Computed values

Fe5Si2S in P4/nmm, tetragonal by r²SCAN => crystal density 5.94 g/cm^3, formation energy with respect to competing phases 65 meV atom⁻¹, energy of cohesion 4.70 eV per atom, electronic DOS g(EF) 0.37 per eV per atom
Ag2InSbO6 in P-1 by r2SCAN+rVV10 => maximum on-site magnetic moment 0.31 Bohr magnetons, magnetization 0.00 T, spin polarization ratio at the Fermi energy (absolute value) 0.00 %
YZr4O9 in P1, triclinic by r²SCAN => V/N 12.3 Å³ per atom
Ba2MoTcO6 in I4/mmm, tetragonal by r²SCAN => crystal density 7.10 g/cm^3, formation energy with respect to competing phases 30 meV atom⁻¹, energy of cohesion 5.83 eV per atom, electronic DOS g(EF) 0.23 per eV per atom